Calculated properties

Q: What does DFT (PBEsol) give for the (11-20) surface of Na2TaVSe4 (P-6m2) (3.5 Å film)?
A: The WF is 4.1 eV.

Task: estimate the DFT (PBEsol) result for the (110) face of Mn2Ta2O7 (C2/m) (10.5 Å film) (remark: not the ground state).
Answer: magnetization M 0.9 μ_B/atom

Q: What does HSE06 hybrid DFT give for a neutral Cd vacancy (site 1 of 6) in Cd6ZnS2Se5 (R3m) (42-atom cell) (remark: doubtful: the moment doesn't fit the electron count, so bands are partly filled on this k-mesh)?
A: The theoretical largest energy gap near the Fermi level is 1.164 eV, the theoretical energy separation between the highest filled and lowest empty states is 0.000 eV, the total spin magnetic moment of the cell is 1 Bohr magnetons and the max. atomic spin moment m_s is 0.176 Bohr magnetons.

Task: estimate the r2SCAN meta-GGA result for the (110) face of Sc4FeZn3 (P4/mmm) (11.3 Å film) (remark: doubtful).
Answer: surface formation energy 1.3 J m-2

Task: estimate the HSE06 hybrid DFT result for a neutral Sc vacancy (site 1 of 3) in LaSc3O6 (R3) (40-atom cell).
Answer: theoretical largest energy gap near the Fermi level 3.637 eV, theoretical energy separation between the highest filled and lowest empty states 2.020 eV, total spin magnetic moment of the cell 3 Bohr magnetons and max. atomic spin moment m_s 0.655 Bohr magnetons

Task: estimate the DFT (PBEsol) result for Ta substituting for Sc in Sc2TiRh5B2 (P4/mbm) (1 in 8).
Answer: DOS near E_F (about ±0.4 eV) 0.391 states/eV per atom

Q: What does DFT (PBEsol) give for Pd2CoCuO4 (P2/m) (remark: doubtful)?
A: The volume per atom is 11 Å³/atom.

Task: estimate the r2SCAN meta-GGA result for Ag substituting for Ru in Ru2Ni3PtAl6 (P4/mmm) (1 in 8).
Answer: DOS near E_F (about ±0.4 eV) 0.361 states/eV per atom

Q: What does DFT (PBEsol) give for a neutral missing Ni atom (VNi) (site 3 of 3) in Ru3PtNi3Ge4 (P3m1) (33-atom cell, from the pure elements)?
A: The formation energy E_f is 0.5 eV.

Q: What does r2SCAN meta-GGA give for In at the Zn position (InZn) (next to 1 Pd and 9 Zn) in LaPdZn11 (P-1) (1 in 22)?
A: The DOS near E_F (about ±0.4 eV) is 0.301 states/eV per atom.

Task: estimate the HSE06 hybrid DFT result for the (101) surface of Ga-III (I4/mmm) (9.5 Å film) (remark: doubtful).
Answer: DOS near E_F (about ±0.2 eV) 0.267 states/eV per atom

Task: estimate the r2SCAN meta-GGA result for the (100) face of FePd8 (I4/mmm) (8.2 Å film).
Answer: average nearest-neighbor distance 2.671 Å, slab thickness between the outermost nuclei 6.734 Å and minimum distance between any two atoms 2.625 Å